| Crystal | Symmetry | Case | Theory | Result |
|---|---|---|---|---|
| Rh2KSbAs | I4mm, tetragonal | - | DFT (r2SCAN) | mean interband ε2 from 800 to 2500 nm 9.5 |
| Mo2CrAgO8 | P-3m1, trigonal | - | r2SCAN+U | volume 14.6 Å³ per atom |
| RuCsH2Cl8 | C2/m, monoclinic | recoil-free γ-ray resonance absorption by ruthenium-99 | r2SCAN+rVV10 | isomer shift against Ru metal (Ru) -0.15 mm/s; quadrupole coupling (Ru) 0.11 mm/s; field gradient Vzz (Ru) 1.37 ×10²¹ V/m²; field gradient's asymmetry (Ru) 0.37 |
| Al2Cu3NiHf2 | P3m1, trigonal | - | DFT (r2SCAN) | elastic constant (C11) 271 GPa; elastic constant (C12) 99.1 GPa; elastic constant (C13) 87.4 GPa; elastic constant (C33) 275 GPa; elastic constant (C44) 79.8 GPa; elastic constant (C14) 11.2 GPa |
| Ga5Rh2Mg | Immm, orthorhombic | - | DFT (r2SCAN) | mean Bader charge (Mg) 1.59 e; mean Bader charge (Rh) -1.21 e; mean Bader charge (Ga) 0.17 e |
| WN2 | Fd-3m | - | DFT (r2SCAN) | hydrostatic bulk modulus 131 GPa |
| SrPd5Ag7 | Imm2 | - | DFT (r2SCAN) | nearest neighbours (Pd–Ag) 2.70 Å; nearest neighbours (Pd–Pd) 2.70 Å; nearest neighbours (Ag–Ag) 2.77 Å; nearest neighbours (Sr–Ag) 3.20 Å |
| NbURbO6 | Imma, orthorhombic | - | DFT (r2SCAN) | calculated least direct gap 2.05 eV; calculated band gap with spin-orbit coupling 1.71 eV |